r²SCAN gives Al2 F15 Lu3 [P2/c] a net magnetic moment μ of 0.0 μB per atom.